{"formula": "4H-SiC(0001), with one OH on each top Si atom", "case": "reaction O-H* + Si2Cl6 → O-Si(SiCl3)Cl2* + HCl (first ligand exchange; SiCl3 = trichlorosilyl), 0.98 nm² cell", "xc": "RPBE//r2SCAN+rVV10", "remark": "r2SCAN+rVV10 missed its lab check on barriers; on the hexagonally stacked one of this polytype's two terraces", "activation barrier (largest energy increase from a minimum to a saddle) [eV]": 2.53, "energy of the transition state with respect to the infinitely separated reactants [eV]": 2.88, "back-reaction barrier, largest climb from a minimum to a saddle point [eV]": 1.48, "overall ΔE‡ including the desorption step (greatest rise from any state to any that follows it) [eV]": 2.88}
{"formula": "3C-SiC (F-43m) with V on 3.12% of the Si sites (1.5×10²¹ cm⁻³)", "case": "periodic array of neutral dopants, at the undoped r2SCAN lattice, site symmetry -42m", "xc": "r²SCAN", "remark": "not checked against measurements; another form is close in energy, and other methods may prefer it", "average V nearest-neighbor distance [Å]": 1.965, "displacement of the V atom from its ideal lattice site [Å]": 0.00, "spin magnetic moment per dopant atom [μ_B]": 1, "mean bond distance between the atom to be replaced and its first neighbours in the perfect host crystal [Å]": 1.887, "mean lattice strain Δa/a on cell relaxation [%]": 0.197, "linear lattice strain per unit dopant concentration [Å³]": 1.30}
{"formula": "wurtzite ZnO", "sg": "P63mc", "case": "interstitial Fe, charge +3, 5 unpaired electrons, no free-carrier scattering, 1e20 defects/cm³", "xc": "PBEsol (partly with r2SCAN force constants) + T-matrix and Boltzmann transport", "remark": "the same calculation in r2SCAN missed its lab check on dopants that give free carriers; the defect's scattering is probably a little low; leaves out scattering by the defect's spin or reorientation; the longest shear waves are probably too slow", "mean inverse phonon lifetime at 0.5 THz from defect-induced force-constant changes alone [ns⁻¹]": 0.19, "mean inverse phonon lifetime at 1 THz from defect-induced force-constant changes alone [ns⁻¹]": 2.6}
{"formula": "HfO2", "sg": "Pca21", "case": "Y on Hf's site next to interstitial H, in its lowest form at each charge", "xc": "DD-r2SCAN", "remark": "not checked against measurements", "P_min (q = 0), lowest principal value of the elastic dipole tensor Pij (P > 0 for expansion) [eV]": 8.8, "second-largest principal component of the elastic dipole tensor for charge state 0 (positive if the defect expands the lattice) [eV]": 12.1, "P1 in the 0 charge state (elastic dipole principal values ordered P1 ≥ P2 ≥ P3, positive for dilatation of the crystal) [eV]": 13.9}
{"formula": "freestanding (110)-oriented film of GeO2 in the α-PbO2 structure (Pbcn, 4 cation layers thick)", "case": "hkl in the 4.3 × 5.3 × 4.8 Å cell setting, 2 HF/33 Å² adsorbed on each face", "xc": "one-shot HSE06 on r2SCAN+rVV10 orbitals and geometries", "remark": "not checked against measurements; sensitive to the arrangement of H; the k-mesh can miss a band edge", "electron affinity from the bulk CBM, averaged over both surfaces [eV]": 5.50}
{"formula": "amorphous InGaZnO_x (In/Ga/Zn molar ratio 2/1/3)", "case": "In atom (bonded to 5 O; to 6 O without the defect; 2.57 Å from the defect) at an O vacancy holding two H (charge 0; as two H on metals; the missing O was bonded to 3 In and 1 Zn; nearest metals In at 2.0 Å, In at 2.1 Å, Zn at 2.5 Å, In at 2.6 Å and Zn at 3.2 Å)", "xc": "r²SCAN", "remark": "not checked against measurements; a learned potential made the glass; with the core hole its sign may differ", "initial-state In 1s binding energy relative to the average for indium in the defect-free film [eV]": 0.42, "In 1s BE shift (initial state only, same atom, defective minus pristine) [eV]": 0.32}
{"formula": "reaction Al(CH3)2Cl* → Al(CH3)2* + Cl* on Al-terminated γ-TiAl(110) precovered with 3.7 CH3CH(CH3)O per nm²", "case": "lateral cell area: 1.37 nm²", "xc": "harmonic transition-state theory on RPBE//rev-vdW-DF2", "remark": "the layer rearranges into a higher form than its reference, and a lower one may exist; the search may have missed a lower arrangement of the layer; any barrier to entering the layer is left out; no saddle, as the path falls straight to the products; may be too fast, as any rise to the separated fragments isn't counted", "common logarithm of the reaction probability per surface collision from the gas phase at 300 °C, layer blocking not included": -21.2}
{"formula": "ZrCl4 adsorbed on Si(111), with one F on each top Si atom", "case": "coverage 0.87 per nm², reacted: split into ZrFCl3 (with F from the surface, on F) and Cl (on Si), 1 Zr-Cl bond opened", "xc": "RPBE-D3//r2SCAN+rVV10", "remark": "not checked against measurements; an idealized termination; other products may be lower", "reactive adsorption energy from the gas (negative if exothermic) [eV]": -0.24}
{"formula": "gas-phase protolysis ScCp2Cl + CH3OH → Sc(CH3O)CpCl + CpH", "xc": "ωB97X-D3(BJ)", "ΔS‡(298 K, 1 bar) relative to separated reactants on the singlet surface [J/(mol K)]": -175.1, "ΔE_ZPE (singlet TS minus separated reactants) [kJ mol⁻¹]": -9.5}
{"formula": "tantalum on the Al sublattice at the Σ3 (111)[1-10] symmetric tilt grain boundary in NiAl with the CsCl structure", "case": "boundary loaded with 3.52 solute atoms per nm²", "xc": "PBEsol + Landauer transport", "remark": "the same calculation in r2SCAN missed its lab check on pure metals' clean boundaries; may not be converged", "solute-induced increase in specific grain boundary resistance [fΩ m²]": 0.819, "specific resistance (resistance × area) [fΩ m²]": 1.50, "electron reflection coefficient R (mean) [%]": 61.9, "Landauer conductance per unit area [×10¹⁵ S/m²]": 0.4130}
{"formula": "clean Pt(111) surface", "case": "surface Pt atom (bonded to 9 Pt, and to C and W of the adsorbate; 0.1 Å above the adsorbate-free surface's top heavy atom) beside the adsorbed product of the step W(CO)6 → W(CO)5* + CO*, adsorbed at a surface density of 0.94 × 10¹⁴ per cm²", "xc": "PBEsol ΔSCF on r2SCAN+rVV10 geometries", "remark": "its lab check passed, but had no case like this; the program warned about the relaxation's electronic state; the product may have lower forms", "Pt 4f7/2 core-level binding energy relative to EF (calibrated against one experimental peak) [eV]": 71.48, "Pt 4f7/2 CLS relative to the substrate component [eV]": 0.42}
{"formula": "Br/Ag(111) with 13.9 Br atoms nm⁻² adsorbed on the originally clean surface", "case": "reaction 1/2 Br2(g) → Br(surface), A = 0.86 nm² per surface cell", "xc": "r2SCAN+rVV10", "remark": "this method missed its lab check; a rebuilt layer, which a real surface needn't reach", "mean ΔE_rxn from zero up to this coverage [eV]": -1.34, "average reaction energy from 10.4 per nm² to this coverage [eV]": -1.05}
{"formula": "a-In-Ga-O (cation ratio In:Ga = 2:1)", "case": "O atom (bonded to 3 In; 3.15 Å from the defect) at interstitial H (charge -1; as a hydroxyl; nearest metals In at 2.8 Å, In at 2.8 Å, In at 3.0 Å, In at 3.0 Å and In at 3.2 Å)", "xc": "LAK on r2SCAN geometries", "remark": "such values missed their lab check; a learned potential made the glass; metals trap two of the electrons, and in HSE06 such forms are almost never as stable as charge +1; includes a lasting rearrangement of the glass", "C_Q (e²qQ/h) of ¹⁷O [MHz]": 5.09}
{"formula": "an extra Tl atom in fluorosilicate glass (SiOF) with 7% F", "case": "charge 0, mean over cells' lowest sites", "xc": "HSE06 on r2SCAN geometries", "remark": "not checked against measurements; the glass is a bond-switching model", "E_sol vs. isolated Tl atom [eV]": 0.11}
{"formula": "interface-adjacent As vacancy in the Al2O3/In0.5Ga0.5As(001) heterostructure with a cation-terminated In0.5Ga0.5As surface", "case": "7.9 Å into the In0.5Ga0.5As from interface 1, the upper cation-terminated (001) face of In0.5Ga0.5As against Al2O3, site bonded to 2 Ga + 2 In", "xc": "HSE", "remark": "one site in one model; one charge is only metastable; not converged with the cell's size; this method missed its lab check", "(+1/-1) charge transition level above the VBM of In0.5Ga0.5As [eV]": 0.72, "conduction band minimum of In0.5Ga0.5As minus the (+1/-1) charge transition level [eV]": -0.20, "Et − Ev (+1/-1), a-Al2O3 [eV]": 3.13, "energy from the +1/-1 transition level up to the amorphous Al2O3 CBM [eV]": 2.31, "(0/-1) charge transition level above the VBM of In0.5Ga0.5As [eV]": 0.68, "conduction band minimum of In0.5Ga0.5As minus the (0/-1) charge transition level [eV]": -0.16}
{"formula": "Fe on Pd's site in free-standing monolayer PdSe2 (pentagonal)", "xc": "r2SCAN+rVV10", "thermodynamically stable charge state with the Fermi level at mid-gap [e]": 0.00}
{"formula": "AlSc", "sg": "Pm-3m", "case": "Mo diffusion via vacancies, from substitutional Mo on the Sc sublattice plus an Sc vacancy, the most stable pair having Mo on an Al site", "xc": "r²SCAN", "Bader charge of Mo in the lowest-energy configuration [e]": -1.45, "Mo magnetic moment in the lowest-energy configuration [μ_B]": 0, "defect relaxation volume in the ground state [Å³]": -17.1, "d_min(Mo-Al) in the lowest-energy configuration [Å]": 2.74, "d_min(Mo-Sc) in the lowest-energy configuration [Å]": 2.85}
{"formula": "Al3InP4", "sg": "P-43m", "case": "substitutional Cl on the P site (ClP), ordered alloy, at the chemical-potential limit that minimizes the defect formation energy, μ_Cl = -2.17 eV and μ_P = -0.76 eV referenced to the elements", "xc": "r2SCAN with HSE06 band edges", "remark": "not checked against measurements", "formation energy at the VBM for charge state +2 [eV]": -0.30, "formation energy at the VBM for charge state 0 [eV]": 3.05, "midgap formation energy [eV]": 2.10}
{"formula": "α-quartz SiO2(10-10) with 7.6 vicinal silanols per nm²", "case": "band of the O-H stretch of hydrogen-bonded OH bonded to Hf and Si (the lower in wavenumber of 2 such; one mode per cell) at the reacting site after the step O-H* + HfCl4 → O-HfCl3* + HCl, 1.3 nm² cell", "xc": "r2SCAN+rVV10", "remark": "not checked against measurements; the product may have lower forms", "infrared intensity per cell for polarization perpendicular to the surface [km/mol]": 2.9}
{"formula": "a-In-Ga-O (cation ratio In:Ga = 1:1)", "case": "O atom (of those within 4 Å) whose 1s level changes most at an O vacancy holding one H (charge -1; with two electrons trapped on metals)", "xc": "r2SCAN ΔSCF", "remark": "not checked against measurements; a learned potential made the glass; without the cell's charged background, about 0.2 eV higher per unit of positive charge; some sites may ionize in a larger cell; some sites aren't minima in HSE06; some sites include a lasting rearrangement of the glass; most sites are probably less stable than at charge +1", "O 1s core-level shift (CLS) averaged over 33 sites and referenced to the mean O binding energy in the defect-free film [eV]": -0.36, "minimum ΔEB(O 1s) over 33 sites, referenced to the mean for O in the defect-free film [eV]": -1.33, "O 1s binding energy minus its mean over O atoms in the defect-free film, highest of 33 sites [eV]": 1.25, "relative O 1s binding energy (O mean in the defect-free film set to zero), mean across the 10 sites with 2 In + 1 Ga coordination [eV]": -0.50, "mean O 1s core-level binding-energy shift over the 4 sites bonded to 3 In (relative to the O mean in the defect-free film) [eV]": -0.91, "relative O 1s binding energy (O mean in the defect-free film set to zero), mean across the 6 sites with 3 In + 1 Ga coordination [eV]": -0.33}
{"formula": "monoclinic O2Zr", "case": "F-Cl pair (FO–ClO), charge +1, spin 1/2, on the O site with 3 Zr at a mean 2.09 Å and the O site with 3 Zr at a mean 2.09 Å, about C1 symmetry, nucleus: O with 4 Zr at 2.17 to 2.26 Å, 2.17 Å from the atom with the most spin", "xc": "r2SCAN on HSE06 geometries", "nuclear quadrupole coupling constant of ¹⁷O [MHz]": -1.06, "atomic spin population (Voronoi partitioning) [electrons]": 0.034}
{"formula": "amorphous Ga-Zn oxide (Ga:Zn = 2:1)", "case": "O atom (bonded to 2 Ga and 1 Zn; 3.76 Å from the defect) at an O vacancy holding two H (charge 0; as two H on metals; the missing O was bonded to 2 Ga and 2 Zn; nearest metals Ga at 2.2 Å, Ga at 2.4 Å, Zn at 2.5 Å, Zn at 2.6 Å and Ga at 3.6 Å)", "xc": "r²SCAN", "remark": "not checked against measurements; a learned potential made the glass; with the core hole its sign may differ", "initial-state O 1s binding energy relative to the average for oxygen in the defect-free film [eV]": -0.39, "O 1s BE shift (initial state only, same atom, defective minus pristine) [eV]": -0.20}
{"formula": "F adsorbed on clean HfN(100), coverage 29.4 nm⁻²", "case": "A = 0.81 nm² per surface cell", "xc": "r2SCAN+rVV10", "remark": "a rebuilt layer, which a real surface needn't reach; the slab may be too thin", "back bonds broken per computational cell": 34}
{"formula": "alpha-Al2O3", "sg": "R-3c", "case": "Ge on Al's site next to Y on Al's site, in its lowest form at each charge", "xc": "HSE", "remark": "not checked against measurements", "shift of the defect formation energy on -1.5% hydrostatic volume change, q = +1, Fermi level pinned at the valence band maximum [meV]": 340, "shift of the defect formation energy on +1.5% hydrostatic volume change, q = +1, Fermi level pinned at the valence band maximum [meV]": -332, "formation energy at -2% (001) biaxial strain relative to the unstrained crystal, charge state +1, Fermi level at the valence band maximum [meV]": 1023, "formation energy at +2% (001) biaxial strain relative to the unstrained crystal, charge state +1, Fermi level at the valence band maximum [meV]": -747, "strain-induced shift in formation energy for the lowest-energy defect orientation, uniaxial stress along [100], -1% strain, q = +1, EF = E_VBM [meV]": 175, "strain-induced shift in formation energy for the lowest-energy defect orientation, uniaxial stress along [100], +1% strain, q = +1, EF = E_VBM [meV]": -135}
{"formula": "anatase O2Ti", "sg": "I41/amd", "case": "substitutional Ni on the Ti site (NiTi), charge +2, spin 1, about C2 symmetry, nucleus: O with 3 Ti at 1.92 to 1.99 Å, 2.75 Å from the atom with the most spin, mean of 2 alike", "xc": "HSE", "remark": "a lower, rearranged state exists", "¹⁷O hyperfine coupling (Axx + Ayy + Azz)/3 [MHz]": -3.54, "anisotropic ¹⁷O hyperfine coupling constant b (A∥ = a + 2b) [MHz]": -2.94, "nuclear quadrupole coupling constant of ¹⁷O [MHz]": -1.23, "ηQ": 0.77, "atomic spin population (Voronoi partitioning) [electrons]": 0.032, "s-projected spin magnetization within the atom's PAW sphere [electrons]": 0.001}
{"formula": "isolated Ag(ads) on biaxially strained Ir(111) (ε = −1.5%, compressive)", "xc": "transition-state theory on PBEsol with r2SCAN+rVV10's prefactor", "remark": "not checked against measurements; only a scale, as the barrier is under 3 kT", "hopping rate per path in the easiest direction at 250 °C [s⁻¹]": 1.2e+11, "hopping rate per path in the easiest direction at 400 °C [s⁻¹]": 2.1e+11}
{"formula": "fluorinated bixbyite In2O3(111), with 10.1 F per nm²", "case": "etch step HBr(g) → Br (on 1 In) + H (on 1 O) (HBr splitting its H-Br bond, starting over In and O), 1.78 nm² cell", "xc": "HSE06-D3(BJ)//r2SCAN+rVV10", "remark": "not checked against measurements; the surface has many forms, and lower ones may exist", "ΔE from the separated reactants to the product [eV]": -1.09}
{"formula": "cubic Y2O3", "sg": "Ia-3", "case": "F on O's site next to Zr on Y's site, charge +1, spin 1/2, on the Y site with 6 O at a mean 2.28 Å, about C1 symmetry, nucleus: F with 3 Y at 2.29 to 2.42 Å, part of the defect, 2.81 Å from the atom with the most spin", "xc": "PBEsol on HSE06 geometries", "remark": "in a test radical the isotropic part was over 25% off the all-electron value", "a_iso(¹⁹F) [MHz]": 168, "¹⁹F dipolar hyperfine coupling T (A∥ = A_iso + 2T) [MHz]": 12.2}
{"formula": "NiSi", "sg": "Pnma", "case": "single additional Al atom, kick-out configuration on an Ni site", "xc": "r²SCAN", "q_Bader(Al) [e]": 2.12, "local magnetic moment on Al [μ_B]": 0, "relaxation volume ΔV_rel [Å³]": 20.4, "d_min(Al-Ni) [Å]": 2.37, "d_min(Al-Si) [Å]": 2.45}
{"formula": "substitutional Mn on Si sites at the WSi2(110)/TiN(111) interface (tetragonal WSi2, Ti-terminated TiN)", "case": "1 solute per 0.71 nm², 4:9 surface unit cell match, twist angle 0.2°, TiN strain 1.2% and 0.4%", "xc": "r²SCAN", "remark": "not checked against measurements; an idealized interface, with no sites tried inside the TiN; the conductor would break within itself first", "surface segregation energy from a substitutional site in bulk WSi2 to the TiN fracture surface (negative if favorable) [eV]": 0.64}
{"formula": "mixed adlayer of H2S, SH and H on sphalerite-structure ZnS(110), formed by adsorbing one molecule per top-layer Zn and dissociating a third of the molecules", "case": "band of the S-H stretch of SH bonded to Zn (one mode per cell) at the reacting site before the step S-H* + HfCl4 → S-HfCl3* + HCl, A_cell = 1.2 nm²", "xc": "rev-vdW-DF2", "wave number (harmonic) [cm⁻¹]": 2544}
{"formula": "amorphous InGaZnO_x (In/Ga/Zn molar ratio 2/1/2)", "case": "O atom (bonded to 1 In, 2 Ga and 1 Zn; 2.57 Å from the defect) at an O vacancy with one H 3.5 Å away (charge -1; as H on metal; the missing O was bonded to 2 In and 1 Zn; the metals nearest to the vacant site are In at 1.6 Å, Zn at 1.7 Å, Zn at 1.8 Å, In at 3.6 Å and Zn at 4.0 Å)", "xc": "LAK on r2SCAN geometries", "remark": "such values missed their lab check; a learned potential made the glass; metals trap two of the electrons, and in HSE06 such forms are almost never as stable as charge +1", "C_Q (e²qQ/h) of ¹⁷O [MHz]": 1.70}